First-principles data

HSE06+SOC gives holes in Bi2InO6Y (P21/c) an absolute Seebeck coefficient S(T = 600 K) at doping level N = 1e+18 cm⁻³ of 796 μV/K, an absolute Seebeck coefficient S(T = 600 K) at doping level N = 1e+19 cm⁻³ of 598 μV/K, an absolute Seebeck coefficient S(T = 600 K) at doping level N = 1e+20 cm⁻³ of 399 μV/K and an absolute Seebeck coefficient S(T = 600 K) at doping level N = 1e+21 cm⁻³ of 200 μV/K.

r2SCAN+SOC predicts that holes in La2O5Sn (Pnma) (remark: The holes are so heavy that they may hop rather than move in bands, which the calculation assumes) has an absolute Seebeck coefficient S(T = 600 K) at doping level N = 1e+18 cm⁻³ of 810 μV/K, an absolute Seebeck coefficient S(T = 600 K) at doping level N = 1e+19 cm⁻³ of 612 μV/K, an absolute Seebeck coefficient S(T = 600 K) at doping level N = 1e+20 cm⁻³ of 414 μV/K and an absolute Seebeck coefficient S(T = 600 K) at doping level N = 1e+21 cm⁻³ of 216 μV/K.